Compound & Symmetry & Case & Method & Remark & ΔE$_{f}$ [eV] \\
\hline
Ge3Si5 & P3m1 & neutral Ge vacancy (site 1 of 3), 32-atom cell, Ge-rich & revTPSS & doubtful: it includes the strain energy of another functional's geometry & 3.08 \\